Computed values

crystal & space group & case & theory & remark & result \\
\hline
La$_5$Ir$_2$Sb & Fmmm & neutral V$_{\mathrm{La}}$ (3-fold site), 32-atom host supercell & rev-vdW-DF2 & - & near-Fermi-level density of states (DOS, window half-width ≈ 0.4 eV) 0.901 states/eV per atom \\
WZnAl2 & I-4m2 & (100) surface, 9.2 Å film & DFT-PBEsol & - & vacuum work function 4.49 eV \\
Ti$_2$AgAl$_3$ & P3m1 & neutral Al$_{\mathrm{Ag}}$, 24-atom host supercell & DFT-HSE06 & - & near-Fermi-level density of states (DOS, window half-width ≈ 0.4 eV) 0.457 states/eV per atom \\
RuSn8 & P-62m & - & DFT-HSE06 & - & volume 25.3 Å^3/atom \\
MgZrPtAg & F$\bar{4}$3m & - & HISS & - & near-Fermi-level density of states (DOS, window half-width ≈ 0.4 eV) 0.504 states/eV per atom \\
Cr$_4$BiSe$_8$ & R$\bar{3}$m & neutral V$_{\mathrm{Cr}}$ (site 1 of 2), 26-atom host supercell & DFT-r2SCAN & - & average outward movement of the atoms coordinating the defect site -0.036 angstrom; maximum host-atom displacement 0.320 angstrom \\
Hf3IrAu2Al3 & P31m & neutral Ir-on-Al antisite, 27-atom cell, from the pure elements & MACE-MPA-0 (machine-learned potential) & - & ΔE$_f$ 0.64 eV \\
SrYPt$_2$P$_2$ & P$\bar{3}$m1 & (11$\bar{2}$0) surface plane, film thickness 6.1 Å & DFT (LDA) & doubtful: it includes the strain energy of another functional's geometry & E$_{surf}$ 1.57 J/m² \\